{"compound": "the reaction CH3CH2CH2CH3* → CH3CH2CH2CH2* + H* on W(110)", "method": "RPBE//rev-vdW-DF2", "remark": "the reactant is unbound in this method, so this means little", "activation barrier relative to the adsorbed reactant [eV]": 0.88}
{"compound": "Σ77 (645)[11-2] symmetric tilt grain boundary in bcc Mo", "method": "r²SCAN + Landauer transport", "remark": "this method missed its lab check; may not be converged", "specific resistance (resistance × area) [fΩ m²]": 0.791, "mean electron reflectivity [%]": 48.8, "areal Landauer conductance [×10¹⁵ S/m²]": 0.6167}
{"compound": "LuPb₃", "space_group": "Pm-3m, No. 221", "system": "r2SCAN-relaxed structure", "method": "LAK", "average Fermi velocity [×10⁵ m/s]": 10.3}
{"compound": "amorphous SiO₂ after drying, with 1.4 free OH/nm² and exposed, strained Si centers", "system": "surface Si atom (bonded to 4 O, and to O of the adsorbate; 1.5 Å below the adsorbate-free surface's top heavy atom) beside intact adsorbed EtCOOH, surface coverage 0.69 nm⁻²", "method": "PBEsol ΔSCF on r²SCAN+rVV10 geometries", "remark": "its lab check passed, but had no case like this; one small patch, and a learned potential made the glass; the surface is metastable, as it has a lower form; at best metastable, as a reacted form is lower", "Si 2p3/2 binding energy (referenced to the vacuum level of the adsorbate-free surface, calibrated to one measured line) [eV]": 109.33, "silicon 2p3/2 core-electron binding energy shift (ΔCEBE) from the same level in the substrate [eV]": 0.76}
{"compound": "gaseous Mo(PH3)", "system": "name: (phosphine)molybdenum", "method": "ωB97X-D3(BJ)", "remark": "a species has a lower, rearranged form", "zero-point energy correction [eV]": 0.698, "minimum harmonic frequency ω_min [cm^-1]": 171, "highest vibrational frequency in the harmonic approximation [cm^-1]": 2473}
{"compound": "NH₂/NH-terminated β-Si₃N₄(0001) (6.0 and 6.0 nm⁻², respectively)", "system": "etch step (*N)2(*NH)SiF + FNO(g) → (*N)2SiF2 + *NH(NO) (FNO breaking the Si-N back bond (to *NH)), surface unit cell of 1.50 nm²", "method": "r²SCAN+rVV10", "d(Si–F) of the new bond in the product [Å]": 1.63, "length of the new N-N bond in the product [Å]": 1.33}
{"compound": "O vacancy near the interface of a SiO₂ layer on top of Si₃N₄", "system": "interface 2, depth 5.2 Å into a-SiO₂, 2 silicon neighbors", "method": "HISS", "remark": "one site in one model; a metastable level in HSE06; not converged with the cell's size; the same calculation in HSE06 missed its lab check", "trap energy ET − EV for the +2/+1 transition, with respect to the a-Si₃N₄ valence band [eV]": 1.61}
{"compound": "the (-103) twin boundary in monoclinic HfO2", "method": "r²SCAN", "remark": "not checked against measurements; a lower structure may exist; may depend on the cell's size", "grain boundary energy [J/m2]": 1.558, "grain-boundary free volume per unit area [Å]": 0.63}
{"compound": "gaseous AlH3(NHMe2)", "system": "name: (dimethylamine)trihydridoaluminium", "method": "r²SCAN-D4//ωB97X-D3(BJ)", "remark": "not checked against measurements", "IP_vert [eV]": 9.47, "ionization energy (adiabatic) [eV]": 8.46}
{"compound": "MgO", "system": "Ga_Mg defect, defect charge +1, conc. 1E20 cm-3, temp. 300 K, relaxation-time approx., w/o free-carrier scattering", "method": "HSE06 (partly with r²SCAN force constants) + T-matrix and Boltzmann transport", "remark": "the same calculation in r2SCAN missed its lab check on dopants that give free carriers; the defect's scattering is probably a little low", "frequency below which phonons contribute 50% of κL [THz]": 6.2, "cutoff phonon mean free path for 50% accumulation of κ_lat [nm]": 30}
{"compound": "non-crystalline In–Ga–Zn oxide with [In]:[Ga]:[Zn] = 1:1:4", "system": "Zn atom (bonded to 4 O; to 5 O without the defect; 2.40 Å from the defect) at interstitial H (charge +1; as a hydroxyl; nearest metals Zn at 2.4 Å, Zn at 2.4 Å, Zn at 2.5 Å, Zn at 2.7 Å and Zn at 2.8 Å)", "method": "r²SCAN", "remark": "such values missed their lab check; a learned potential made the glass", "⁶⁷Zn NMR quadrupolar coupling parameter C_Q [MHz]": -14.7, "EFG asymmetry parameter η": 0.79}
{"compound": "non-crystalline In-Ga oxide of metal composition In:Ga = 3:1", "system": "In atom (bonded to 5 O and 1 H; to 6 O without the defect; 1.94 Å from the defect) at an O vacancy holding two H (charge 0; as two H on metals; the missing O was bonded to 1 In and 2 Ga; nearest metals Ga at 1.9 Å, Ga at 2.0 Å, In at 2.3 Å, In at 3.2 Å and Ga at 3.2 Å)", "method": "LAK on r²SCAN geometries", "remark": "such values missed their lab check, which had only other elements; a learned potential made the glass", "¹¹⁵In quadrupolar coupling constant C_Q [MHz]": -169}
{"compound": "gas-phase reaction La(EtCp)3 → La(EtCp)2 + EtCp", "method": "ωB97M-V//PBE0-D3(BJ)", "remark": "not checked against measurements", "BDE at 298 K [kJ mol⁻¹]": 435.4, "Gibbs energy change on reaction at 298 K and 1 bar [kJ mol⁻¹]": 372, "Gibbs energy change on reaction at 500 K and 1 bar [kJ mol⁻¹]": 326, "Gibbs energy change on reaction at 700 K and 1 bar [kJ mol⁻¹]": 280}
{"compound": "non-crystalline In–Ga–Zn oxide with [In]:[Ga]:[Zn] = 3:1:1", "system": "In atom (neighbours O at 2.06, 2.09, 2.29 and 2.30 Å; H at 1.79 Å; nearest metal Zn at 3.14 Å; 1.79 Å from the defect) at an O vacancy holding one H (charge 0; as H on metal; the missing O was bonded to 4 In; nearest metals In at 2.1 Å, In at 2.1 Å, In at 2.6 Å, In at 2.6 Å and In at 2.9 Å)", "method": "HSE06 on r²SCAN geometries", "remark": "not checked against measurements; a learned potential made the glass; it may ionize in a larger cell; this method's Ga and In couplings were 30 to 70% too small in two measured radicals; the isotropic part lacks core polarization; this form is never the stable one in HSE06", "isotropic hyperfine constant A_iso of ¹¹⁵In [MHz]": 533, "principal hyperfine parameter Aii of ¹¹⁵In (smallest in magnitude) [MHz]": 515, "¹¹⁵In hyperfine coupling tensor principal component (intermediate in magnitude) [MHz]": 516, "principal ¹¹⁵In hyperfine coupling constant of greatest magnitude [MHz]": 566}
{"compound": "TaCl₅ + SiH₂Cl₂ → TaHCl₄ + SiHCl₃ (gas-phase ligand exchange)", "method": "transition-state theory with Eckart tunneling on r²SCAN-D4//ωB97X-D3(BJ)", "remark": "not checked against measurements", "base-10 logarithm of the limiting high-pressure rate constant k∞ in cm³ molecule⁻¹ s⁻¹ at 100 °C": -24.6, "base-10 logarithm of the limiting high-pressure rate constant k∞ in cm³ molecule⁻¹ s⁻¹ at 200 °C": -22.6, "base-10 logarithm of the limiting high-pressure rate constant k∞ in cm³ molecule⁻¹ s⁻¹ at 300 °C": -21.2, "base-10 logarithm of the limiting high-pressure rate constant k∞ in cm³ molecule⁻¹ s⁻¹ at 400 °C": -20.3}
{"compound": "thermal ALD recipe for NiSi₂ on silicon-terminated NiSi₂(111) with NiCl₂·TMEDA dosed before Si₃H₈", "system": "doses: 10 Pa for 2 s then 100 Pa for 10 s, with 5 s purges, tmeda: tetramethylethylenediamine", "method": "a mean-field microkinetic model on rev-vdW-DF2 (worse than guessing on published processes)", "remark": "this model missed its lab check; growth from the precursor alone may be false; the model has no sink for the precursor's carbon, so any that stays limits growth; some by-products' volatility is assumed; saturation is unsure, as dense layers rebuild the surface; rests on which adsorbates are assumed to crowd each other; a dose's limit may be the assumed depth at some temperatures", "T_min of the ALD window (scan range 50–400 °C) [°C]": 150}
{"compound": "gas-phase dissociative electron attachment e⁻ + ZrF2(NMe2)2 → ZrF2(NMe2)⁻ + NMe2", "method": "ωB97M-V//ωB97X-D3(BJ)", "remark": "not checked against measurements", "thermochemical threshold at 0 K [eV]": 3.17}
{"compound": "near-interfacial H_i defect in the Al₂O₃-on-4H-SiC(0001) structure", "system": "4.9 Å into the amorphous Al2O3 from interface 1, the Si face, (0001), of 4H-SiC against Al2O3, bonded to 1 O at charge +1, bonded to 2 Al at charge -1", "method": "HSE", "remark": "one site in one model; its depth differs with its charge; this method missed its lab check; includes rebonding", "mass-weighted structural difference between the equilibrium geometries in charge states +1 and -1 [amu^½ Å]": 10.2}
{"compound": "non-crystalline In–Ga–Zn oxide with [In]:[Ga]:[Zn] = 2:1:2", "system": "In atom (bonded to 5 O at 2.06 to 2.19 Å), defect-free, melt-quenched sample 3", "method": "r²SCAN", "remark": "such values missed their lab check, which had only other elements; a learned potential made the glass", "¹¹⁵In quadrupolar coupling constant C_Q [MHz]": 271, "EFG asymmetry parameter η": 0.79}
{"compound": "gas-phase dissociative electron attachment e⁻ + Hguan → CH3CHNC(N(CH3)2)NHCH(CH3)2 + CH3⁻", "system": "parent molecule: N,N'-diisopropyl-N'',N''-dimethylguanidine", "method": "B2GP-PLYP-D3(BJ)//ωB97X-D3(BJ)", "remark": "not checked against measurements", "thermochemical threshold at 0 K [eV]": 3.24}
{"compound": "ZrSiO4", "space_group": "I41/amd", "system": "As on O's site", "method": "DD-RSH-CAM", "remark": "this method missed its lab check on levels", "spectral width of the emission at T = 300 K (h⁺ capture, initial q = -1) [eV]": 0.66}
{"compound": "clean TiN(100) slab", "system": "surface Ti atom (bonded to 5 N, and to N of the adsorbate; 0.2 Å above the adsorbate-free surface's top heavy atom) beside the adsorbed product of the step Hf(NEtMe)4 → Hf(NEtMe)3* + NEtMe*, surface coverage 0.86 nm⁻²", "method": "PBEsol ΔSCF on r²SCAN+rVV10 geometries", "remark": "its lab check passed, but had no case like this; the product may have lower forms", "titanium 2p3/2 core-electron binding energy shift (ΔCEBE) from the same level in the substrate [eV]": 0.41}
{"compound": "3C-CSi", "space_group": "F-43m, No. 216", "system": "Nb_C defect, q = +1, Nb relaxed off-site, no electron–phonon scattering, defect density 1e20 cm⁻³", "method": "PBEsol (partly with r²SCAN force constants) + T-matrix and Boltzmann transport", "remark": "the same calculation in r2SCAN missed its lab check on dopants that give free carriers; the defect's scattering is probably a little low; from a small supercell, whose images affect the defect strongly", "⟨τph-def⁻¹⟩ at 2 THz (IFC perturbation only) [ns⁻¹]": 0.45, "⟨τph-def⁻¹⟩ at 3 THz (IFC perturbation only) [ns⁻¹]": 3.2, "⟨τph-def⁻¹⟩ at 4 THz (IFC perturbation only) [ns⁻¹]": 22, "⟨τph-def⁻¹⟩ at 6 THz (IFC perturbation only) [ns⁻¹]": 160, "⟨τph-def⁻¹⟩ at 8 THz (IFC perturbation only) [ns⁻¹]": 180, "⟨τph-def⁻¹⟩ at 12 THz (IFC perturbation only) [ns⁻¹]": 140}
{"compound": "elementary step BH₂OC(CH₃)(CHC(CH₃)(O))(ads) → acac(ads) + BH₂(ads) on the Cu(111) surface", "system": "acac: acetylacetonate", "method": "harmonic transition-state theory on rev-vdW-DF2", "remark": "this method missed its lab check on barriers", "log10(k1/s⁻¹), forward step, T = 200 °C": 2.8, "log10(k1/s⁻¹), forward step, T = 300 °C": 4.6, "log10(k1/s⁻¹), forward step, T = 400 °C": 5.9, "common logarithm of the rate constant of the back reaction in s⁻¹ per site, at 300 °C and unit coverages": 10.5, "log10 of the reaction probability per gas-surface collision at 300 °C": -11.3}